Computed values

When a Ga atom (neighbours O at 1.84, 1.86 and 1.91 Å; nearest metal Zn at 2.70 Å; 1.58 Å from the defect) with the most spin in its sphere at an O vacancy (charge +1; the missing O was bonded to 2 Ga and 3 Zn; nearest metals Ga at 1.6 Å, Zn at 2.3 Å, Zn at 2.4 Å, Ga at 2.4 Å and Zn at 2.4 Å) in amorphous InGaZnO4 of low density (5.53 g/cm³) is calculated with LAK on r2SCAN geometries (remark: not checked against measurements; a learned potential made the glass; the isotropic part lacks core polarization; this form is never the stable one in HSE06), the ⁶⁹Ga Fermi-contact hyperfine constant is 1713 MHz, the principal hyperfine parameter A<sub>ii</sub>(⁶⁹Ga), smallest by absolute value is 1646 MHz, the principal value of A(⁶⁹Ga) with the second-largest magnitude is 1652 MHz and the ⁶⁹Ga HFC tensor principal value of greatest magnitude is 1842 MHz.